Computed values

Crystal; Symmetry; System; Method; Result
BiSbSe3; Pnma; -; HSE06@PBE; calculated smallest direct gap 1.356 eV
ReMoO₆; #123; [100] axis strained uniaxially by +2%; PBEsol; "lattice constant c 7.531 Å; density 5.777 g/cm³; mean distance to the nearest neighbour 1.877 Å; shortest distance from Mo to its first shell of neighbours 1.879 Å; longest distance from Mo to its first shell of neighbours 1.920 Å; mean transverse strain -0.143 %"
WPb2; P6222; -1% biaxial strain in the (0001) plane; PET-MAD-S 1.6 (machine-learned potential); volume 21.9 Å³ per atom
barium calcium tungsten oxide (Ba₂CaWO₆); #87; -; PBE; "lowest optical phonon at the zone centre (negative if imaginary) 23.29 cm⁻¹; mean electronic relative permittivity 4.472; long-wavelength refractive index (mean over directions) 2.115; birefringence (extraordinary less ordinary index) 0.016"